Computed values

GaMe3 adsorbed on bare Si(111), with adatoms and rest atoms (2×2), coverage 0.65 per nm², reacted: split into GaC2H6 (on Si) and CH3 (on Si), 1 Ga-C bond opened
functional: rev-vdW-DF2//r²SCAN+rVV10
remark: the same calculation in r2SCAN+rVV10 missed its lab check; other products may be lower
reactive adsorption energy from the gas (negative if exothermic): -2.29 eV

unfunctionalized MgO(100), ordered monolayer of the carboxylic acid C7H6O2 (R-COOH → RCOO* + H*, R = phenyl, H* on a surface anion), 3.79 molecules per nm², 2 per cell
functional: rev-vdW-DF2
mean number of bonds to the surface: 2 per molecule
mean bond length from the molecule's O to the surface's Mg: 2.06 Å

aqueous half-reaction [WOF₅(OH)]²⁻ + e⁻ → [WOF₅(OH)]³⁻
functional: ωB97M-V/SMD//B3LYP-D4 with 12 explicit outer waters
remark: the method's mean absolute error on like measurements is 0.19 V
standard reduction potential vs SHE: -1.13 V

Mo(PhMe)2 adsorbed on Mo(110) precovered with 9.1 O per nm², 1.75 nm² cell
functional: RPBE//rev-vdW-DF2
remark: the same calculation in rev-vdW-DF2 missed its lab check on clean surfaces; includes a transfer of charge that depends on the cell, and is probably overstated
adsorption energy (negative if bound): -0.43 eV

P21/c monoclinic phase of Hf₀.₅Zr₀.₅O₂ with Zn dopants on 3.12% of cation sites and W co-dopants on 3.12%, stress-free, one quasi-random Hf15Zr15ZnWO64 cell
functional: DFT-PBEsol
mean static permittivity (at fixed strain): 20.3
lowest principal static permittivity (at fixed strain): 16.7
middle principal static permittivity (at fixed strain): 21.2
highest principal static permittivity (at fixed strain): 23.0

orthorhombic Pca2₁ Hf₀.₅Zr₀.₅O₂, clamped to the polar phase's (011) plane at +1% biaxial strain, in its own lowest orientation, one quasi-random Hf16Zr16O64 cell
functional: r²SCAN+rVV10
effective coordination number of Hf: 6.7
mean bond length of Hf: 2.139 Å
effective coordination number of Zr: 6.7
mean bond length of Zr: 2.151 Å
effective coordination number of O: 3.4
mean bond length of O: 2.144 Å

gas-phase reaction InF3(py) → InF3 + pyridine, py: pyridine
functional: ωB97M-V//PBE0-D3(BJ)
remark: this method missed its lab check
Gibbs energy of reaction at 700 K and 1 bar: 45 kJ/mol

Si–Si bond scission by OH⁻ in water for the silicon model cluster SiF₃–SiH₂SiH₃, 3 further explicit waters, etchant at 1 mol/L, associative path
functional: LC-ωPBE-D3(BJ)/SMD//B3LYP-D4
remark: this method missed its lab check
Gibbs energy of the product complex relative to the separated reactants (25 °C): -163.5 kJ/mol

Re(0001) with 3.8 O/nm² on the terrace, etch step *ReO2 + *O → ReO3(g) (the Re is an adatom, and takes O from the terrace), 1.05 nm² cell
functional: r²SCAN+rVV10
remark: not checked against measurements; a higher saddle may lie on the way
activation barrier: 1.09 eV
reverse barrier (from the adsorbed products): 0.35 eV

α-quartz GeO₂, S on the O site, net spin 1 μB at charge +1 and 0 μB at charge 0
functional: DFT-r2SCAN
remark: the same atoms are lower as another defect; such barriers missed their lab check, and real ones can be far lower
classical capture barrier from the configuration-coordinate curves (electron capture at charge +1): 1.66 eV
Marcus capture barrier (electron capture at charge +1): 1.95 eV
classical capture barrier from the configuration-coordinate curves (hole capture at charge 0): 0.00 eV
Marcus capture barrier (hole capture at charge 0): 0.00 eV

reconstructed amorphous SiO₂ with F, one impact of a neutral 15 eV Ar atom, incident along the normal, aimed at a point 0.1 Å from the highest atom, which is F, on a line that passes 0.10 Å from F 0.8 Å above the top and 1.02 Å from Si 0.4 Å below the top, slab at 0 K
functional: RPBE molecular dynamics
remark: not checked against measurements; one trajectory, not a mean; a learned potential made the glass
kinetic energy of the reflected Ar: 0.52 eV
share of its energy that the reflected Ar keeps: 3.5 %

Nb₂N (P-31m, No. 162), Ir on the Nb site
functional: DFT-r2SCAN
Bader charge of Ir: -0.75 e
magnetic moment of Ir: 0 μB
relaxation volume: -1.0 Å³
shortest Ir-N distance: 2.07 Å